Computed values

crystal; symmetry; system; theory; remark; result
interstitial F at the (114)[1-10] symmetric tilt grain boundary in C11b MoSi2; -; one solute atom per 0.81 nm²; RPBE; "not checked against measurements; the fracture surfaces are metastable"; Rice-Wang strengthening energy per solute atom (positive = strengthening, negative = embrittling), solute left at its as-cleaved site -2.77 eV
Y substitutional at the Se site of freestanding single-layer 2H-MoSe2; -; -; r²SCAN+rVV10; not checked against measurements; formation energy when neutral (from hcp Y and solid Se) 1.31 eV
Hf0.5Zr0.5O2 in the polar orthorhombic Pca2_1 structure with La replacing 12.5% and Ge replacing 6.25% of the cations, charge-balanced by vacancies on 3.12% of the O sites; -; σ = 0, single SQS configuration, Hf13Zr13La4Ge2O62; DFT-r2SCAN; not checked against measurements; "Hill average of the bulk modulus, KH 177 GPa; G_VRH 71 GPa"
GaP; F-43m; interstitial O at the P core of the Lomer edge dislocation, Burgers vector 1/2⟨110⟩, line along ⟨110⟩, glide plane (001), core structure: 5/7 ring, one defect per 15.4 Å of line; DFT-r2SCAN; "not checked against measurements; the crystal between the cell's cores is strongly sheared"; "(0/-2) transition level above the bulk valence band maximum for the defect at the dislocation core 0.89 eV; Fermi level above the bulk VBM at which the defect in the bulk changes between charge states 0 and -2 1.68 eV"
copper–lanthanum neutral-atom pair in isolation; -; lowest state found, referenced to the free atoms; scalar-relativistic r²SCAN; not checked against measurements; "interaction energy at a separation of 0.7 Å 730.8 eV; interaction energy at a separation of 0.8 Å 430.1 eV; interaction energy at a separation of 0.9 Å 253.1 eV"
an O vacancy near the interface of HfO2/SiO2 on Si(001); -; 0.2 Å into the Si from interface 4, the lower (001) face of Si against SiO2, at a site bonded to 2 Si; DFT-r2SCAN; "one site in one model; the same calculation in HSE06 missed its lab check"; effective correlation energy U (negative for negative-U behavior), charge state -1 -1.25 eV
third transition state in the aqueous cleavage of the Si-N bond of Si(OH)3-NHSiH3 (a cluster model of silicon nitride) by water (helped by ethylenediamine); -; "3 further explicit waters, etchant at 1 mol/L, associative path; at this point: Si-N breaks"; ωB97M-V/SMD//B3LYP-D4; -; "Si-N WBO (bond to leaving group) 0.21; charge of the central Si in Knizia's intrinsic atomic orbital scheme 1.87 e; IAO charge on the leaving N -0.96 e"
gas-phase RuH⁺ production via e⁻ + RuH(CO) → RuH⁺ + CO + 2e⁻; -; -; PBE0-D3(BJ)//ωB97X-D3(BJ); "not checked against measurements; a ground state's spin is unsure"; thermodynamic threshold energy at 0 K 10.53 eV
TiBr4 on unpassivated, bare Mo(110); -; coverage 0.89 per nm², reacted: split into TiBr2 (on Mo) and 2 × Br (on Mo), 2 Br-Ti bonds opened; rev-vdW-DF2; "the same calculation in r2SCAN+rVV10 missed its lab check; other products may be lower"; adsorption energy with surface reaction, referenced to the gas-phase molecule (exothermic negative) -4.42 eV
the reaction Ru(C6H6)* + O* → Ru* + cyclo[CH(O)CHCHCHCHCH]* on Ru(10-15); -; -; rev-vdW-DF2; this method puts whole depositions too far uphill; energy of reaction with all species adsorbed separately 1.55 eV
CO2 adsorbed on Al-terminated Al3Ta(110); -; -; RPBE//rev-vdW-DF2; the same calculation in rev-vdW-DF2 missed its lab check; "adsorbate binding energy (negative = attractive) -0.19 eV; formation energy E_f with respect to gaseous H2O, CH4 and H2 1.83 eV"
Se-doped Σ9 (221)[1-10] symmetric tilt grain boundary of fcc Cu; -; one impurity atom per 0.77 nm²; DFT-r2SCAN; not checked against measurements; free-surface segregation energy, ΔE_seg^FS, relative to substitutional solute in bulk Cu, for the lowest-energy site on either fracture surface (negative = segregation favored) -2.70 eV
amorphous ternary oxide containing gallium and zinc in a mole ratio of 1 to 5; -; 78 O atoms, melt-quench model no. 1, without defects; DFT-r2SCAN; "not checked against measurements; a learned potential made the glass"; "initial-state O 1s XPS shift (std. dev. over atoms) 0.35 eV; lowest initial-state O 1s BE shift relative to the site average -0.86 eV; maximum initial-state O 1s CLS (site BE minus the atoms' mean BE) 1.13 eV"
one Li atom on free-standing monolayer graphene with a single C vacancy at 6% biaxial stretching; -; -; HSE06+rVV10 on r²SCAN+rVV10 geometries; "not checked against measurements; leaving the opening costs more"; ΔE‡ for passage through the sheet, relative to the landing site 1.06 eV
A15 IrV3; -; -; r²SCAN + Boltzmann transport with electron-phonon scattering; this method missed its lab check on Hall coefficients for a constant mean free path; "initial slope dρ_H/dB of the ordinary Hall resistivity at 295 K (negative if electron-like) 0.617 ×10⁻¹⁰ m³/C; lattice-scattering-limited Hall mobility at 295 K 3.9 cm²/Vs"
methylated amorphous SiO2 with 2.8 Si-CH3/nm² and 1.4 OH/nm² (model of SiOCH); -; "reaction [C2H3O2]* + CoCp2 → C5H5* + [C2H3O2]Co(C5H5) (CoCp2 = bis(cyclopentadienyl)cobalt) at a full inhibitor layer of acetic acid (bound by AcOH + OH* → C2H3O2* + H2O; 0.7 per nm²), cell footprint 1.45 nm², gas pressure set to 10 Pa"; transition-state theory on optB88-vdW//r²SCAN+rVV10; "not checked against measurements; a higher saddle may lie on the way; from a constrained structure, not a true saddle; its electronic state is in doubt; one patch of a glass that a learned potential made; the by-product is still bonded; the slab may have a lower form; with estimated vibrations"; "log10(r_net / s⁻¹) per site at 150 °C, competing reactions neglected -25.6; log10(r_net / s⁻¹) per site at 250 °C, competing reactions neglected -20.7; log10(r_net / s⁻¹) per site at 350 °C, competing reactions neglected -17.4"